First-principles data

SG4 run on Ga₂Ir (space group P6̄2m, #189) finished: DOS near EF (about ±0.2 eV) = 0.299 states/eV per atom